Simulation summary

adsorbate-free Al(111), surface Al atom (bonded to 9 Al, and to F of the adsorbate; 0.2 Å above the adsorbate-free surface's top heavy atom; one of 2 alike) beside the adsorbed product of the step WF5* → WF4* + F* (earlier: WF6 dissociates at its bond to F), θ = 0.91 nm⁻² by r2SCAN+rVV10 (remark: not fully relaxed in its magnetic state; may be in another magnetic state; the product may have lower forms) → minimum Al–Al bond length 2.79 angstrom, maximum Al–Al bond length 3.01 angstrom, interatomic distance of the Al-F bond (substrate to adsorbate) 1.89 angstrom